Compound; Symmetry; Case; Method; Remark; CQ(⁶⁹Ga) [MHz]; Atomic spin population (Voronoi partitioning) [electrons]
alpha-Al2O3; R-3c; Ga on Al's site next to a vacancy of Al, charge 0, spin 3/2, about C1 symmetry, nucleus: Ga with 6 O at 1.87 to 2.06 Å, part of the defect, 2.03 Å from the atom with the most spin; r2SCAN on HSE06 geometries; "a state with opposed spins is lower; the ground state is unsure"; 13.1; -0.005